Computed values

When Pt_i in cubic GaAs (charge +1, spin 1/2, about C1 symmetry, nucleus: As with 4 Ga at 2.46 to 2.54 Å and 1 Pt at 2.62 Å, 4.28 Å from the atom with the most spin) is calculated with r2SCAN on HSE06 geometries, the quadrupole coupling constant e²qQ/h of ⁷⁵As is 63.8 MHz and the spin-up minus spin-down electron count in the atom's Voronoi cell is 0.041 electrons.